Calculations on Mg$_{2}$Ga$_{2}$SeS$_{4}$ (P$\bar{3}$m1) with DD-RSH-CAM with spin-orbit coupling yield a calculated DD-RSH-CAM minimum direct gap minus fundamental gap of 0.00 eV. Calculations on K$_{2}$ZrO$_{3}$ (Pnma) with DD-RSH-CAM with spin-orbit coupling yield a calculated DD-RSH-CAM minimum direct gap minus fundamental gap of 0.00 eV.